When substitutional Al on the Zr site neighboring substitutional Sc on the Zr site in monoclinic ZrO2 (charge -1, spin 1/2, about C1 symmetry, nucleus: Zr with 7 O at 2.06 to 2.31 Å, 4.01 Å from the atom with the most spin) is calculated with r2SCAN on HSE06 geometries (remark: this charge is never the stable one; the isotropic part lacks core polarization; in a test radical the isotropic part was over 25% off the all-electron value), the Zr-91 spin-dipolar hyperfine constant A_dip (A∥ = A_iso + 2A_dip) is -0.19 MHz.

When Al on Hf's site next to interstitial H in HfZrO4 (Pc) (polar orthorhombic phase, Hf and Zr in alternate (001) planes, charge -1, spin 1/2, about C1 symmetry, nucleus: Zr with 7 O at 2.06 to 2.48 Å, with the most spin) is calculated with DD-PBE0 on HSE06 geometries (remark: hardly checked against measurements for such a metal; this charge is never the stable one; the orbital term is left out, and may be large; the isotropic part lacks core polarization), the Zr-91 spin-dipolar hyperfine constant A_dip (A∥ = A_iso + 2A_dip) is -17.1 MHz.

When P on Si's site next to interstitial H in ZrSiO4 (I41/amd) (charge -1, spin 1/2, about C1 symmetry, nucleus: Zr with 8 O at 2.20 to 2.36 Å, with the most spin) is calculated with DD-PBE0 on HSE06 geometries (remark: hardly checked against measurements for such a metal; this charge is never the stable one; the orbital term is left out, and may be large; the isotropic part lacks core polarization), the Zr-91 spin-dipolar hyperfine constant A_dip (A∥ = A_iso + 2A_dip) is 27.1 MHz.